{"formula": "InLa2O6Sc", "sg": "P21/c", "xc": "r2SCAN+rVV10", "remark": "doubtful: it includes the strain energy of another functional's geometry", "formation energy [eV per atom]": -3.39}
{"formula": "In4Ga4As6SbP", "sg": "Pm", "xc": "RPBE+D3", "remark": "doubtful: it includes the strain energy of another functional's geometry", "formation energy [eV per atom]": -0.25}
{"formula": "Br2Cl6TaY", "sg": "P1", "xc": "PET-OMat-S+D3(BJ) (machine-learned potential)", "formation energy [eV per atom]": -1.85}
{"formula": "Sc3In", "sg": "Pm-3m", "xc": "DFT (PBE)", "remark": "doubtful: it includes the strain energy of another functional's geometry", "formation energy [eV per atom]": -0.27}
{"formula": "K2PPb2Sb", "sg": "P3m1", "xc": "MACE-MPA-0 (machine-learned potential)", "formation energy [eV per atom]": -0.26}
{"formula": "Ge6S3Se2Te", "sg": "P3m1", "xc": "PET-OMat-S (machine-learned potential)", "formation energy [eV per atom]": -0.19}
{"formula": "HfTe2", "sg": "P-3m1", "case": "ultrathin sheet, number of layers: 1", "xc": "r2SCAN meta-GGA", "remark": "doubtful: it includes the strain energy of another functional's geometry", "formation energy [eV per atom]": -0.95}
{"formula": "BrC2IY2", "sg": "Cm", "case": "ultrathin sheet, number of layers: 1", "xc": "PBE+D3(BJ)", "formation energy [eV per atom]": -1.15}